DFT results

orthorhombic Hf3Nb3N4O6 in Amm2 | HSE06 (remark: doubtful: the average over energy may be far from the value at the Fermi level itself, and can even change the other way) | density of states within about 0.4 eV of the Fermi level 0.175 states/eV per atom
Fe2In3 in P-3m1 | PBEsol | density 8.295 g/cm³ | mean distance to the nearest neighbour 2.576 Å | lattice constant a 4.439 Å | lattice constant c 5.352 Å | mean distance from the In site to its first shell of neighbours 2.893 Å
Pt3AuSb8 in R-3 | PET-MAD-S 1.6 (machine-learned potential) | shear modulus (Hill average) 44.68 GPa | Young's modulus (Hill average) 114.9 GPa | elastic constant C11 146.0 GPa | elastic constant C12 58.86 GPa | elastic constant C13 62.39 GPa | elastic constant C33 147.4 GPa
monoclinic In2AlTeSe2 in Cm | rev-vdW-DF2 | volume 30.3 Å³ per atom
tetragonal Mg3Co4Ga in P4/mmm | MACE-MPA-0 (machine-learned potential) | elastic constant C44 79.77 GPa | Poisson's ratio (Hill average) 0.310 | longitudinal speed of sound in a polycrystal 5.181 km/s | transverse speed of sound in a polycrystal 2.719 km/s | elastic Debye temperature 379.8 K
tetragonal Co3Pt2Pd2Ni in P-4m2 | MACE-MPA-0 (machine-learned potential) | shear modulus (Hill average) 92.64 GPa | Young's modulus (Hill average) 241.8 GPa | elastic constant C11 290.5 GPa | elastic constant C12 156.0 GPa | elastic constant C13 172.3 GPa | elastic constant C33 277.6 GPa
tetragonal LaIrAs in I4_1md | v2-sregTM (remark: doubtful: the average over energy may be far from the value at the Fermi level itself, and can even change the other way) | density of states within about 0.2 eV of the Fermi level 0.566 states/eV per atom
orthorhombic PtPd3Ni2Si3 in Amm2, biaxially strained by +0.75% in the (001) plane | PET-OMat-S (machine-learned potential) | energy relative to the unstrained cell 0.911 meV/atom | mean in-plane stress, positive in tension 1.501 GPa